## K3YBi2 [P63mc]
r2SCAN+rVV10 results
mass density: 4.21 g/cm³
energy relative to competing phases: 162 meV atom⁻¹
cohesion energy: 2.59 eV per atom

## AgBiGe3Te5 [R3m]
r2SCAN+rVV10 results
mass density: 7.04 g/cm³
energy relative to competing phases: 44 meV atom⁻¹
cohesion energy: 3.12 eV per atom

## Li3Ce3RuSi2 [Amm2]
r²SCAN results
mass density: 5.04 g/cm³
energy relative to competing phases: 81 meV atom⁻¹
cohesion energy: 3.99 eV per atom
Fermi-level density of states: 0.54 per eV per atom

## CuAuBe2 [Fm-3m]
r²SCAN results
mass density: 10.34 g/cm³
energy relative to competing phases: 15 meV atom⁻¹
cohesion energy: 3.86 eV per atom
Fermi-level density of states: 0.23 per eV per atom

## YCuTe2 [P21/m]
r2SCAN+D4 results
mass density: 6.13 g/cm³

## K2Na2ZnSb2 [R-3m]
r2SCAN+rVV10 results
mass density: 2.86 g/cm³
energy relative to competing phases: 81 meV atom⁻¹
cohesion energy: 2.10 eV per atom

## ScNi4Be8 [I4/mmm]
r²SCAN results
mass density: 4.65 g/cm³
cohesion energy: 4.38 eV per atom
Fermi-level density of states: 0.50 per eV per atom

## BeCH4Br2 [Aem2]
r2SCAN+D3 results
mass density: 2.43 g/cm³
energy relative to competing phases: 2 meV atom⁻¹